Calculated properties

[r2SCAN] HgSnCd2S2Te2 in #8 (remark: doubtful: the cell and its end members may not have kept one structure): CdHgSTe–CdSnSTe mixing energy (Cm endmembers as reference) = 35.99 meV atom⁻¹